Calculated properties

Calculations on a Li_Na (q = 0) center in sodium lithium actinium phosphide NaLi₂AcP₂ (P3̄m1) (54-atom supercell, elemental reference states) with r2SCAN+rVV10 yield an E_form of -0.2 eV.

With DFT-r2SCAN, we obtain for a V_Si (q = 0) center in hafnium copper silicide Hf₃Cu₄Si₂ (P6̄2m) (27-atom supercell, elemental reference states) an E_form of 3.5 eV.

Calculations on a V_Nb (q = 0) center (site 1 of 2) in tantalum niobium tungsten phosphide TaNb₂WP₄ (Pmm2) (32-atom supercell, elemental reference states) with PET-MAD-S 1.6 (machine-learned potential) yield an E_form of 3.0 eV.

With DFT-PBEsol, we obtain for an In_Bi (q = 0) center in CuIn₂Bi₂ intermetallic (C2/c) (30-atom supercell, elemental reference states) an E_form of 0.0 eV.

Calculations on a V_Ag (q = 0) center (site 1 of 2) in Ag₄GeSb₃Te₈ (R3̄m) (32-atom supercell, elemental reference states) with r2SCAN-L (remark: doubtful: it includes the strain energy of another functional's geometry) yield an E_form of 0.1 eV.

With r2SCAN+D3(BJ), we obtain for a V_Se (q = 0) center (6-fold site) in calcium zirconium selenide Ca₆ZrSe₈ (Fm3̄m) (30-atom supercell, elemental reference states) (remark: doubtful: it includes the strain energy of another functional's geometry) an E_form of 5.2 eV.

Calculations on a neutral Mg vacancy (site 2 of 4) in Mg8YZn4 (C2/m) (52-atom cell, from the pure elements) with DFT-HSE06 (remark: doubtful: it includes the strain energy of another functional's geometry) yield an E_form of 1.1 eV.

Calculations on an Alᵢ (q = 0) center in calcium zinc aluminum germanide Ca₂Zn₄AlGe₃ (P4̄m2) (40-atom supercell, elemental reference states) with DFT-PBEsol (remark: doubtful: a label or description may not fit the structure that was computed) yield an E_form of 2.8 eV.

With DFT-r2SCAN, we obtain for a Siᵢ (q = 0) center in SrRh₆Ge₃Si (P6̄m2) (33-atom supercell, elemental reference states) an E_form of 2.3 eV.

Calculations on a Hᵢ (q = 0) center in Y₂Pd₂Al intermetallic (P4/mbm) (30-atom supercell, elemental reference states) with DFT-r2SCAN yield an E_form of -0.3 eV.

With DFT-r2SCAN, we obtain for a V_Ga (q = 0) center (12-fold site) in Sc₃IrGa₅ intermetallic (P31m) (27-atom supercell, elemental reference states) an E_form of 2.6 eV.

With vdW-DF2, we obtain for a V_O (q = 0) center in double perovskite Ba₂CoReO₆ (40-atom supercell, elemental reference states) (remark: not the ground state; doubtful: it includes the strain energy of another functional's geometry) an E_form of 4.6 eV.

With r2SCAN+rVV10, we obtain for a Ta_Li (q = 0) center in LiTaIrAl intermetallic (F4̄3m) (32-atom supercell, elemental reference states) an E_form of 2.2 eV.

With TM, we obtain for a neutral Sb-on-Fe antisite in BaFe4Sb12 (Im-3) (34-atom cell, from the pure elements) (remark: doubtful: it includes the strain energy of another functional's geometry) an E_form of 0.9 eV.

With DFT-HSE06, we obtain for a V_N (q = 0) center in NiC₂N₂S₂ (C2/m) (42-atom supercell, elemental reference states) (remark: doubtful: it includes the strain energy of another functional's geometry) an E_form of 3.0 eV.

Calculations on a V_Sb (q = 0) center in Ti₄N₂PSb (P6̄m2) (32-atom supercell, elemental reference states) with TM (remark: doubtful: it includes the strain energy of another functional's geometry) yield an E_form of 1.7 eV.

Calculations on a neutral Ni vacancy in HfNi4Au (F-43m) (24-atom cell, from the pure elements) with DFT-r2SCAN yield an E_form of 1.6 eV.

With DFT-PBEsol, we obtain for a neutral Sc vacancy (next to 4 As and 2 Se) in Sc5As4Se (I4/m) (30-atom cell, from the pure elements) an E_form of 3.9 eV.

Calculations on a neutral As vacancy (7-fold site) in SrCaZn2As3 (P-1) (28-atom cell, from the pure elements) with DFT-PBEsol yield an E_form of 2.7 eV.

Calculations on a V_B (q = 0) center (site 2 of 2) in In₂BAs₃ (P3m1) (48-atom supercell, elemental reference states) with PET-OMat-S (machine-learned potential) yield an E_form of -1.0 eV.

With DFT-PBEsol, we obtain for a V_O (q = 0) center (site 2 of 2) in calcium titanium oxide CaTi₄O₈ (R3̄m) (26-atom supercell, elemental reference states) an E_form of 5.8 eV.

With r2SCAN+rVV10, we obtain for a V_Bi (q = 0) center in Ti₄CuBi₂ intermetallic (C2/c) (28-atom supercell, elemental reference states) an E_form of 3.3 eV.

Calculations on a Cu_Ir (q = 0) center (next to 8 Al, 3 Cu and 3 Ir) in IrNi₂CuAl₄ intermetallic (Pmm2) (32-atom supercell, elemental reference states) with DFT (LDA) (remark: doubtful: it includes the strain energy of another functional's geometry) yield an E_form of 1.5 eV.

Calculations on a neutral Ge vacancy (site 2 of 6) in SnSi6CGe6 (P1) (28-atom cell, from the pure elements) with DFT-HSE06 (remark: doubtful: it includes the strain energy of another functional's geometry) yield an E_form of 3.1 eV.